{"compound": "Hf2Ti3C4", "space_group": "C2/m", "system": "(001) surface", "method": "r2SCAN", "work function Φ [eV]": 3.31}
{"compound": "ordered Sc2Te2.5S0.5", "space_group": "C2/m, No. 12", "system": "(001) slab", "method": "r2SCAN+rVV10", "work function Φ [eV]": 5.39}
{"compound": "Au3Cu7", "space_group": "C2/m, No. 12", "system": "(510) slab", "method": "r2SCAN", "work function Φ [eV]": 4.90}
{"compound": "Co2Mg3Y4", "space_group": "P2/m, No. 10", "system": "(001) slab", "method": "r2SCAN+rVV10", "work function Φ [eV]": 3.47}